GexPb1−xTe (x = 0.743) (R3m), randomly substituted solid solution / r²SCAN+rVV10 / formation energy -0.1 eV/atom